Calculated properties

1. K2CdGeSe4 [I-42m, tetragonal]: PBEsol+D3 (remark: doubtful) hole mass (harmonic mean over directions) 0.919 m_e
2. magnesium germanium nitride [R-3m, rhombohedral]: DFT-HSE06 volume 9.3 Å³ per atom